Computed values

We ran r2SCAN on a random alloy of B0.923Ga0.077P in F-43m and found that its E_f is -0.42 eV per atom. When a random alloy of Cu2ZnSn0.75Ge0.25S4 in Pmn21 is calculated with r2SCAN, the E_f is -0.56 eV per atom. We ran r2SCAN on the random-alloy phase of ZrZnV in Fd-3m, no. 227 and found that its E_f is -0.15 eV per atom. When the random-alloy phase of PtxMo1−xS2 (x = 0.762) in P-3m1, no. 164 is calculated with r2SCAN+rVV10, the E_f is -0.47 eV per atom. We ran r2SCAN+U on Ba2MnSbO6 in I4/mmm, no. 139 and found that its E_f is -2.50 eV per atom. We ran r2SCAN+rVV10 on Ca2LaN2 in R-3m, no. 166 and found that its E_f is -1.17 eV per atom. We ran r2SCAN+rVV10 on the random-alloy phase of CdGexSi1−xAs2 (x = 0.5) in I-42d, no. 122 and found that its E_f is -0.16 eV per atom. We ran r2SCAN on Zr5C3N2 in R-3m, no. 166 and found that its E_f is -1.43 eV per atom. We ran r2SCAN+rVV10 on the random-alloy phase of ZnSnxSi1−xAs2 (x = 0.5) in I-42d, no. 122 and found that its E_f is -0.25 eV per atom. We ran r2SCAN on the random-alloy phase of GdTaxNb1−xO4 (x = 0.625) in C2/c, no. 15 and found that its E_f is -3.47 eV per atom. We ran r2SCAN+U+rVV10 on MnV2Cl6 in C2/m, no. 12 and found that its E_f is -1.63 eV per atom. When ZrMoN2 in Pnma is calculated with r2SCAN, the E_f is -1.28 eV per atom.